Calculated properties

Co3 Si1 (space group Cmcm), (001) face, film thickness 3.6 Å by HSE06 → net magnetic moment μ 1.3 μB per atom
Fe3CoNi12 (space group Amm2) by HSE06 (remark: doubtful: the run may have ended in a false, metastable or unconverged electronic or spin state) → net magnetic moment μ 1.3 μB per atom